Within r2SCAN meta-GGA, I1 Mn2 N1 [R-3m] is found to have a magnetic moment per atom of 0.00 μB per atom.

Ba2 Ge3 Ni1 [Fmmm] was studied in r2SCAN meta-GGA, where its magnetic moment per atom equals 0.00 μB per atom.

Within r2SCAN+rVV10, Ba1 Cl6 Pb2 [P-62c] is found to have a magnetic moment per atom of 0.00 μB per atom.

LaMnCuGe2 [I-4m2] was studied in r2SCAN meta-GGA, where its magnetic moment per atom equals 0.80 μB per atom.